{"compound": "gaseous Nb(SiMe3)Cl4⁻", "system": "doublet, anion of: tetrachloro(trimethylsilyl)niobium", "method": "ωB97X-D3(BJ)", "maximum bond angle θ(Cl-Nb-Si) [°]": 108}